ZrVNi$_4$ (space group #12), (100) surface plane, film thickness 3.9 Å
functional: DFT (PBEsol)
surface energy: 2.54 J/m2

In$_2$Ga$_2$AlP$_5$ (space group #160), (11$\bar{2}$0) surface plane, film thickness 7.9 Å
functional: DFT (LDA)
remark: doubtful: it includes the strain energy of another functional's geometry
surface energy: 0.84 J/m2

InGa$_3$As$_2$Sb$_2$ (space group #156), (11$\bar{2}$0) surface plane, film thickness 8.6 Å
functional: PET-MAD-S 1.6 (machine-learned potential)
surface energy: 0.41 J/m2

CdHgSSe (space group #160), (11$\bar{2}$0) surface plane, film thickness 6.3 Å
functional: DFT (PBE)
surface energy: 0.33 J/m2

cubic PdSe$_2$, (010) surface plane, film thickness 6.3 Å
functional: DFT (r2SCAN)
remark: doubtful: it includes the strain energy of another functional's geometry
surface energy: 0.26 J/m2

K4BePAs (space group R3m), (11-20) surface, 14.2 Å film
functional: DFT (LDA)
remark: doubtful: it includes the strain energy of another functional's geometry
surface energy: 0.43 J/m2

trigonal Te (space group P3121), (0001) surface, 7.9 Å film
functional: WC
remark: doubtful: it includes the strain energy of another functional's geometry
surface energy: 0.74 J/m2

Sn$_2$Si$_3$C$_2$Ge$_3$ (space group #160), (11$\bar{2}$0) surface plane, film thickness 7.4 Å
functional: DFT (r2SCAN)
remark: doubtful: it includes the strain energy of another functional's geometry
surface energy: 0.63 J/m2

ordered CdS$_{0.5}$Se$_{0.5}$ (space group #156), (11$\bar{2}$0) surface plane, film thickness 8.4 Å
functional: LAK
remark: doubtful: it includes the strain energy of another functional's geometry
surface energy: 0.40 J/m2

VSiC$_2$ (space group #160), (11$\bar{2}$0) surface plane, film thickness 4.6 Å
functional: DFT (LDA)
remark: doubtful: it includes the strain energy of another functional's geometry
surface energy: 2.55 J/m2

C54 TiGe$_2$, (100) surface plane, film thickness 3.8 Å
functional: MACE-MPA-0 (machine-learned potential)
surface energy: 1.36 J/m2

CaFe$_2$PAs (space group #107), (100) surface plane, film thickness 3.9 Å
functional: SevenNet-l3i5 (machine-learned potential)
surface energy: 1.35 J/m2